DFT results

crystal & method & remark & result \\
\hline
single Al adatom at a square-microfacet (A-type) step on the Ru(0001) surface & transition-state theory on r2SCAN+rVV10 with PBEsol's prefactor & this method missed its lab check on barriers; the slab's magnetism may be an artefact; the prefactor is assumed, and may be tenfold off & exchange rate per path for step descent at 25 °C 7400 s⁻¹; exchange rate per path for step descent at 100 °C 410000 s⁻¹; exchange rate per path for step descent at 250 °C 4.1e+07 s⁻¹; exchange rate per path for step descent at 400 °C 5.2e+08 s⁻¹ \\
single Cu adatom at an Bi-substituted A-type step of Cu(111), with every second edge atom replaced by Bi & transition-state theory on PBEsol with r2SCAN+rVV10's prefactor & the same calculation in r2SCAN+rVV10 missed its lab check on barriers; the adatom is metastable, as it's lower once it enters or rearranges the surface; the added element's arrangement is assumed; the prefactor is assumed, and may be tenfold off & exchange rate per path for step descent at 25 °C 260000 s⁻¹; exchange rate per path for step descent at 100 °C 6.3e+06 s⁻¹; exchange rate per path for step descent at 250 °C 2.4e+08 s⁻¹; exchange rate per path for step descent at 400 °C 1.8e+09 s⁻¹ \\
a single Al adatom at a B step (with a triangular microfacet), with In in every second site of its edge, of Al(111) & transition-state theory on r2SCAN+rVV10 & this method missed its lab check on barriers; the adatom is metastable, as it's lower once it enters or rearranges the surface; the added element's arrangement is assumed; the prefactor is assumed, and may be tenfold off; only a scale, as the barrier is under 3 kT & exchange rate per path for step descent at 400 °C 1.7e+11 s⁻¹ \\
single Ir adatom at an Al-substituted A-type step of Ir(111), with every second edge atom replaced by Al & transition-state theory on r2SCAN+rVV10 & this method missed its lab check on barriers; the adatom is metastable, as it's lower once it enters or rearranges the surface; the added element's arrangement is assumed; the prefactor is assumed, and may be tenfold off; only a scale, as the barrier is under 3 kT & exchange rate per path for step descent at 400 °C 2.2e+11 s⁻¹ \\
a single Mo adatom at a close-packed step, with Ge in every second site of its edge, of Mo(110) & transition-state theory on PBEsol with r2SCAN+rVV10's prefactor & the same calculation in r2SCAN+rVV10 missed its lab check on barriers; the adatom is metastable, as it's lower once it enters or rearranges the surface; the added element's arrangement is assumed; the prefactor is assumed, and may be tenfold off & exchange rate per path for step descent at 25 °C 2.3e+06 s⁻¹; exchange rate per path for step descent at 100 °C 3.6e+07 s⁻¹; exchange rate per path for step descent at 250 °C 8.4e+08 s⁻¹; exchange rate per path for step descent at 400 °C 4.8e+09 s⁻¹ \\
a single Al adatom at an A step (with a square microfacet) of Pt(111) & transition-state theory on RPBE with PBEsol's prefactor & the same calculation in r2SCAN+rVV10 missed its lab check on barriers; the prefactor is assumed, and may be tenfold off; only a scale, as the barrier is under 3 kT & exchange rate per path for step descent at 400 °C 2.6e+11 s⁻¹ \\
lone rhodium adatom at a B step on Rh(111) whose edge has cobalt in every second site & transition-state theory on RPBE with PBEsol's prefactor & the same calculation in r2SCAN+rVV10 missed its lab check on barriers; the added element's arrangement is assumed; the prefactor is assumed, and may be tenfold off & exchange rate per path for step descent at 25 °C 3.6e+09 s⁻¹; exchange rate per path for step descent at 100 °C 1.3e+10 s⁻¹; exchange rate per path for step descent at 250 °C 5.7e+10 s⁻¹ \\
single Cu adatom at a B step (with a triangular microfacet) of fcc Co(111) & transition-state theory on RPBE & the same calculation in r2SCAN+rVV10 missed its lab check on barriers; the prefactor is assumed, and may be tenfold off & exchange rate per path for step descent at 25 °C 590000 s⁻¹; exchange rate per path for step descent at 100 °C 1.2e+07 s⁻¹; exchange rate per path for step descent at 250 °C 3.5e+08 s⁻¹; exchange rate per path for step descent at 400 °C 2.3e+09 s⁻¹ \\